## gaseous TeOF2⁻, doublet, anion of: difluorooxotellurium
ωB97X-D3(BJ) results
Hirshfeld charge q(Te): 0.30 e
Hirshfeld charge q(O): -0.47 e
Hirshfeld charge per F atom: -0.41 e
Hirshfeld spin population on the Te atom: 0.62
Hirshfeld spin population on the O atom: 0.31
Hirshfeld spin population per F atom: 0.03

## gaseous Te(CF3)2⁺, doublet, cation of: bis(trifluoromethyl)tellurium
ωB97X-D3(BJ) results
Hirshfeld charge q(Te): 0.70 e
Hirshfeld charge on each trifluoromethyl ligand: 0.15 e
Hirshfeld spin population on the Te atom: 0.95
Hirshfeld spin population on each trifluoromethyl ligand: 0.02

## gaseous TeMe(SH)⁺, doublet, cation of: methyl(sulfanyl)tellurium
ωB97X-D3(BJ) results
Hirshfeld charge q(Te): 0.61 e
methyl ligand charge (Hirshfeld): 0.16 e
Hirshfeld partial charge of the hydrosulfido ligand: 0.23 e
Hirshfeld spin population on the Te atom: 0.70
Hirshfeld spin population on the methyl ligand: 0.04
Hirshfeld spin population on the sulfanyl ligand: 0.26

## gaseous TeMe2, name: dimethyltellurium
ωB97X-D3(BJ) results
Hirshfeld charge q(Te): 0.07 e
net Hirshfeld charge of each methyl (CH3) ligand: -0.03 e

## gaseous TeHMe⁻, doublet, in loosely held pieces, anion of: hydrido(methyl)tellurium
ωB97X-D3(BJ) results
remark: the ion is at best metastable
Hirshfeld charge q(Te): -0.83 e
Hirshfeld spin population on the Te atom: 0.00

## gaseous TeHEt⁺, doublet, cation of: ethylhydridotellurium
ωB97X-D3(BJ) results
Hirshfeld charge q(Te): 0.71 e
Hirshfeld partial charge on the terminal hydrogen bound to the central tellurium: 0.07 e
Hirshfeld partial charge on the ethyl (Et) ligand: 0.22 e
Hirshfeld spin population on the Te atom: 0.92
Hirshfeld spin population of the monatomic H ligand on the central Te: 0.01
net Hirshfeld spin population (α − β) on CH2CH3: 0.07